{"formula": "2H-AlN", "case": "Os replacing Al (Os_Al), charge +2, spin 1/2, about Cs symmetry, nucleus: N with 1 Os at 1.88 Å and 3 Al at 1.95 to 1.98 Å, 1.88 Å from the atom with the most spin, mean of 2 alike", "xc": "hybrid DFT (HSE06)", "¹⁴N A-tensor eigenvalue of smallest magnitude [MHz]": -4.49, "¹⁴N HFC principal value A_ii (second largest in magnitude) [MHz]": -5.39, "principal ¹⁴N hyperfine coupling constant of largest magnitude [MHz]": 10.7, "core contribution to A_iso(¹⁴N) [MHz]": -4.11}